First-principles data

| Compound | Symmetry | Theory | Result |
|---|---|---|---|
| Rb2Mg2AsSb | P4mm | optPBE-vdW | elastic constant C13 13.70 GPa; elastic constant C33 34.70 GPa; elastic constant C44 10.30 GPa; Poisson's ratio (Hill average) 0.241; longitudinal speed of sound in a polycrystal 3.470 km/s; transverse speed of sound in a polycrystal 2.027 km/s |
| MoPt2Cu | P4/mmm | HSE12s | elastic constant C13 175.7 GPa; elastic constant C33 305.0 GPa; elastic constant C44 132.2 GPa; Poisson's ratio (Hill average) 0.286; longitudinal speed of sound in a polycrystal 4.900 km/s; transverse speed of sound in a polycrystal 2.680 km/s |
| RuNiZn2 | P4/mmm | PBEsol | elastic constant C13 173.2 GPa; elastic constant C33 229.8 GPa; elastic constant C44 130.0 GPa; Poisson's ratio (Hill average) 0.384 |
| MgCdSi2As4 | I-4 | PBEsol | elastic constant C13 53.32 GPa; elastic constant C33 78.35 GPa; elastic constant C44 41.57 GPa; Poisson's ratio (Hill average) 0.302; longitudinal speed of sound in a polycrystal 4.896 km/s; transverse speed of sound in a polycrystal 2.609 km/s |